Calculated properties

| Crystal | Symmetry | Functional | Result |
|---|---|---|---|
| Zr4CoNiP2 | Pm, no. 6 | r2SCAN | mean Bader basin volume (Zr) 14.5 Å³; mean Bader basin volume (Co) 17.6 Å³; mean Bader basin volume (Ni) 17.5 Å³; mean Bader basin volume (P) 20.1 Å³ |
| Ba5Pd3 | C2/m, no. 12 | r2SCAN | mean Bader basin volume (Ba) 33.9 Å³; mean Bader basin volume (Pd) 41.7 Å³ |
| Ba2CrNbS6 | C2/m, no. 12 | r2SCAN | mean Bader basin volume (Ba) 26.1 Å³; mean Bader basin volume (Cr) 9.4 Å³; mean Bader basin volume (Nb) 11.7 Å³; mean Bader basin volume (S) 26.2 Å³ |
| La2Pd3Zn2 | Cmcm, no. 63 | r2SCAN | mean Bader basin volume (La) 22.0 Å³; mean Bader basin volume (Pd) 23.9 Å³; mean Bader basin volume (Zn) 15.8 Å³ |
| YbB6 | Pm-3m, no. 221 | r2SCAN | mean Bader basin volume (Yb) 15.4 Å³; mean Bader basin volume (B) 9.0 Å³ |
| TbPtGa | Pnma, no. 62 | r2SCAN | mean Bader basin volume (Tb) 16.4 Å³; mean Bader basin volume (Pt) 26.2 Å³; mean Bader basin volume (Ga) 15.8 Å³ |
| YPt4Zn2Al | R-3m | r2SCAN | mean Bader basin volume (Y) 14.3 Å³; mean Bader basin volume (Pt) 22.4 Å³; mean Bader basin volume (Zn) 11.7 Å³; mean Bader basin volume (Al) 4.6 Å³ |
| BaNi2As4 | I4/mmm, no. 139 | r2SCAN | mean Bader basin volume (Ba) 26.9 Å³; mean Bader basin volume (Ni) 14.9 Å³; mean Bader basin volume (As) 22.7 Å³ |
| NaCa2MnCl8 | P2/m, no. 10 | r2SCAN+U+rVV10 | mean Bader basin volume (Na) 9.3 Å³; mean Bader basin volume (Ca) 13.2 Å³; mean Bader basin volume (Mn) 9.7 Å³; mean Bader basin volume (Cl) 32.1 Å³ |
| La2AuIn7 | P4mm, no. 99 | r2SCAN | mean Bader basin volume (La) 26.9 Å³; mean Bader basin volume (Au) 28.5 Å³; mean Bader basin volume (In) 26.3 Å³ |
| Rb3Au3Cl8 | C2/c, no. 15 | r2SCAN+rVV10 | mean Bader basin volume (Rb) 28.0 Å³; mean Bader basin volume (Au) 22.2 Å³; mean Bader basin volume (Cl) 29.3 Å³ |
| YCu6Si2 | P4/mmm, no. 123 | r2SCAN | mean Bader basin volume (Y) 14.8 Å³; mean Bader basin volume (Cu) 12.7 Å³; mean Bader basin volume (Si) 16.7 Å³ |
| Pd5ZnAl2 | Pbam, no. 55 | r2SCAN | mean Bader basin volume (Pd) 17.8 Å³; mean Bader basin volume (Zn) 10.8 Å³; mean Bader basin volume (Al) 6.9 Å³ |
| Ca2GeS4 | Ama2, no. 40 | r2SCAN | mean Bader basin volume (Ca) 14.1 Å³; mean Bader basin volume (Ge) 12.2 Å³; mean Bader basin volume (S) 30.6 Å³ |
| Pr2SiO4Te | P21/c | r2SCAN | mean Bader basin volume (Pr) 18.5 Å³; mean Bader basin volume (Si) 2.7 Å³; mean Bader basin volume (O) 14.4 Å³; mean Bader basin volume (Te) 44.6 Å³ |
| La2Ru12As7 | P-6, no. 174 | r2SCAN | mean Bader basin volume (La) 19.4 Å³; mean Bader basin volume (Ru) 15.9 Å³; mean Bader basin volume (As) 14.8 Å³ |
| SrAg2GaAl | Imm2, no. 44 | r2SCAN | mean Bader basin volume (Sr) 19.8 Å³; mean Bader basin volume (Ag) 25.0 Å³; mean Bader basin volume (Ga) 24.6 Å³; mean Bader basin volume (Al) 16.2 Å³ |
| K3IBrCl | P21/m | r2SCAN+rVV10 | mean Bader basin volume (K) 22.3 Å³; mean Bader basin volume (I) 62.0 Å³; mean Bader basin volume (Br) 49.1 Å³; mean Bader basin volume (Cl) 40.1 Å³ |
| NiAs-type CoSe | P63/mmc, no. 194 | r2SCAN | mean Bader basin volume (Co) 10.9 Å³; mean Bader basin volume (Se) 20.4 Å³ |
| YbIr | Pm-3m, no. 221 | r2SCAN | mean Bader basin volume (Yb) 13.5 Å³; mean Bader basin volume (Ir) 24.3 Å³ |
| Ce2Ru3Ge5 | Ibam, no. 72 | r2SCAN | mean Bader basin volume (Ce) 19.7 Å³; mean Bader basin volume (Ru) 19.0 Å³; mean Bader basin volume (Ge) 17.1 Å³ |
| Mg3Au4 | R-3, no. 148 | r2SCAN | mean Bader basin volume (Mg) 5.6 Å³; mean Bader basin volume (Au) 26.5 Å³ |
| V3SBr6Cl | Cm, no. 8 | r2SCAN+U+rVV10 | mean Bader basin volume (V) 10.1 Å³; mean Bader basin volume (S) 26.9 Å³; mean Bader basin volume (Br) 31.7 Å³; mean Bader basin volume (Cl) 26.3 Å³ |
| C22H14Br2F4N6O2Zn | C2, no. 5 | r2SCAN+rVV10 | mean Bader basin volume (Zn) 12.7 Å³; mean Bader basin volume (C) 9.1 Å³; mean Bader basin volume (O) 18.9 Å³; mean Bader basin volume (N) 14.7 Å³; mean Bader basin volume (H) 5.7 Å³; mean Bader basin volume (Br) 37.7 Å³ |